{"compound": "SrIn2Cl2Br2", "space_group": "C2/m, #12", "method": "LDA (VWN)", "calculated smallest direct gap [eV]": 2.621}
{"compound": "LuBaF5", "space_group": "P4/mmm, #123", "method": "B1WC", "calculated smallest direct gap [eV]": 8.381}
{"compound": "VKOBr3Cl", "space_group": "P1, #1", "system": "biaxially strained by -0.75% in the (001) plane", "method": "DSH", "calculated smallest direct gap [eV]": 3.552}
{"compound": "La4S2TeSeH4", "space_group": "C2/m, #12", "system": "biaxially strained by +0.75% in the (010) plane", "method": "DSH+SOC", "calculated smallest direct gap [eV]": 2.961}